Calculations on Zn_Cd in CdAg₂GeS₄ (space group Pna2₁) (substitution level 1/4) with LDA (remark: doubtful: it includes the strain energy of another functional's geometry) yield a ΔE_sub of -0.36 eV.

With r2SCAN+SOC, we obtain for Ge_C (site 3 of 5) in Ti₂WSi₂C₅ (space group R3m) (substitution level 1/20) (remark: doubtful: it includes the strain energy of another functional's geometry) a ΔE_sub of 3.67 eV.